{"compound": "trigonal NbSi7C8", "space_group": "P3m1, no. 156", "method": "PBEsol", "formation energy [eV per atom]": -0.16}
{"compound": "hexagonal BN", "space_group": "P6_3/mmc, no. 194", "system": "+1% biaxial strain in the (0001) plane", "method": "rVV10", "remark": "doubtful", "lattice constant c [Å]": 6.702, "observed": "unstrained BN (hexagonal, P63/mmc): a = 2.51, c = 6.69 Å (293 K)"}
{"compound": "ferroelectric LiTaO3", "system": "-1.2% biaxial strain in the (0001) plane", "method": "GLLB-SC", "calculated smallest direct gap [eV]": 6.325, "observed": "unstrained LiTaO3 (R3c): smallest direct gap = 4.9 eV (298 K)"}
{"compound": "tetragonal ordered Cd0.5Zn0.5O", "space_group": "P-4m2, no. 115", "method": "SevenNet-0 (machine-learned potential)", "formation energy [eV per atom]": -1.23}
{"compound": "orthorhombic ordered Hf0.75Zr0.25O2", "space_group": "Pmm2, no. 25", "system": "+1.5% biaxial strain in the (100) plane", "method": "PBEsol", "remark": "doubtful", "mean electron effective mass [electron masses]": 1.15}
{"compound": "cubic barium zirconium titanium oxide Ba2ZrTiO6", "space_group": "Fm-3m, no. 225", "system": "started as R3m", "method": "PBEsol", "density [g/cm³]": 6.217, "mean distance to the nearest neighbour [Å]": 2.175, "lattice constant a [Å]": 8.166, "shortest distance from Ti to another atom [Å]": 1.982}
{"compound": "orthorhombic lead zirconium titanium oxide Pb3ZrTi2O9", "space_group": "Pmm2, no. 25", "system": "+1% biaxial strain in the (001) plane", "method": "r2SCAN", "remark": "doubtful", "mean electron effective mass [electron masses]": 1.22}
{"compound": "orthorhombic PbSi2Ge3", "space_group": "C222_1, no. 20", "method": "PET-MAD-S 1.6 (machine-learned potential)", "energy relative to the C222 order [meV/atom]": -15.90}
{"compound": "Zr3TaTe8", "space_group": "P2/m", "method": "rev-vdW-DF2", "remark": "doubtful: the average over energy may be far from the value at the Fermi level itself, and can even change the other way", "density of states within about 0.4 eV of the Fermi level [states/eV per atom]": 0.431}
{"compound": "rock-salt GeSe", "method": "PBEsol", "longitudinal speed of sound in a polycrystal [km/s]": 4.786, "transverse speed of sound in a polycrystal [km/s]": 2.922, "elastic Debye temperature [K]": 345.9}
{"compound": "trigonal Hf2As2S", "space_group": "P-3m1, no. 164", "method": "PBE", "formation energy [eV per atom]": -0.76}
{"compound": "orthorhombic BiSbSe3", "space_group": "Immm, no. 71", "method": "TPSS", "remark": "doubtful: it includes the strain energy of another functional's geometry", "formation energy [eV per atom]": -0.11}
{"compound": "WTeO6", "space_group": "P4/mmm", "method": "PET-OMat-S (machine-learned potential)", "shear modulus (Hill average) [GPa]": 131.2, "Young's modulus (Hill average) [GPa]": 317.3, "elastic constant C11 [GPa]": 562.1, "elastic constant C12 [GPa]": -4.70, "elastic constant C13 [GPa]": -2.36, "elastic constant C33 [GPa]": 533.2}
{"compound": "monoclinic Zn4SSe2Te", "space_group": "Pm, no. 6", "method": "PET-OMat-S (machine-learned potential)", "volume [Å³ per atom]": 24.2}
{"compound": "orthorhombic strontium tin nitride SrSn6N8", "space_group": "Imm2, no. 44", "method": "MACE-MPA-0 (machine-learned potential)", "lowest optical phonon at the zone centre (negative if imaginary) [cm⁻¹]": -38.57}
{"compound": "monoclinic hafnium titanium molybdenum nitride Hf3Ti2MoN6", "space_group": "Pm, no. 6", "system": "-1.6% biaxial strain in the (010) plane", "method": "r2SCAN", "lattice constant a [Å]": 5.362, "lattice constant b [Å]": 3.152, "lattice constant c [Å]": 7.423, "density [g/cm³]": 10.74, "mean distance to the nearest neighbour [Å]": 2.128, "shortest distance from N to its first shell of neighbours [Å]": 2.009}
{"compound": "monoclinic ordered Ni2In1.5Al1.5", "space_group": "P2/m, no. 10", "method": "PBE", "density of states within about 0.2 eV of the Fermi level [states/eV per atom]": 0.316}
{"compound": "tetragonal indium sulfide InS", "space_group": "I4/mcm, no. 140", "system": "-0.75% uniaxial strain along [110]", "method": "LDA", "lattice constant a [Å]": 7.557, "lattice constant c [Å]": 6.486, "density [g/cm³]": 5.268, "mean distance to the nearest neighbour [Å]": 2.661, "shortest distance from S to its first shell of neighbours [Å]": 2.475, "longest distance from S to its first shell of neighbours [Å]": 2.476, "observed": "unstrained InS (Pnnm): density = 5.18 g/cm³"}
{"compound": "cubic calcium zirconium ruthenium oxide Ca2ZrRuO6", "space_group": "Fm-3m, no. 225", "method": "PBEsol", "density of states within about 0.2 eV of the Fermi level [states/eV per atom]": 0.274, "spin polarisation near the Fermi level [%]": -66.53, "largest spin moment on one atom [μB]": 1.390}
{"compound": "Ti5Mo2C3N4", "space_group": "Cm", "system": "+3% biaxial strain in the (001) plane", "method": "MACE-MPA-0 (machine-learned potential)", "energy relative to the unstrained cell [meV/atom]": 31.21, "mean in-plane stress, positive in tension [GPa]": 15.82}
{"compound": "orthorhombic ordered Sn0.5Si0.5O2", "space_group": "Cmmm, no. 65", "system": "+0.75% biaxial strain in the (001) plane", "method": "PBE", "lowest optical phonon at the zone centre (negative if imaginary) [cm⁻¹]": 146.0, "mean electronic relative permittivity": 4.190}
{"compound": "LiCaAlF6", "space_group": "P-31c", "system": "+1% biaxial strain in the (0001) plane", "method": "PBE", "mean electron effective mass [electron masses]": 0.59}
{"compound": "tetragonal PtZnSeTe", "space_group": "P4/mmm, no. 123", "system": "-2.4% uniaxial strain along [110]", "method": "PBEsol", "volume [Å³ per atom]": 19.5}
{"compound": "β-tin Si", "space_group": "I4_1/amd, no. 141", "system": "+4.5% uniaxial strain along [110], other dimensions held", "method": "GFN1-xTB (tight binding)", "lowest optical phonon at the zone centre (negative if imaginary) [cm⁻¹]": 124.6}